Simulation summary

According to RPBE at r2SCAN's lattice, substitutional nitrogen on the oxygen site adjacent to substitutional nitrogen on the oxygen site in baddeleyite-type hafnium(IV) oxide (charge state +2, 3-fold coordinated O site, C1 symmetry) (remark: the ground state's spin is unsure) has a d(N–N) at the defect of 1.276 Å.
At the HSE06 at r2SCAN's lattice level, substitutional nitrogen on the oxygen site adjacent to substitutional nitrogen on the oxygen site in corundum (aluminum(III) oxide) (charge state +2, C1 symmetry) shows a d(N–N) at the defect of 1.279 Å.
At the PBEsol at r2SCAN's lattice level, a nitrogen-on-gallium antisite in wurtzite gallium mononitride in P63mc, hexagonal (defect charge +2, Cs point symmetry) shows a shortest N–N bond length at the defect of 1.314 Å.
At the PBEsol at r2SCAN's lattice level, a nitrogen interstitial in β-trisilicon tetranitride (q = 0, point group C1, approximately Cs) shows a d(N–N) at the defect of 1.317 Å.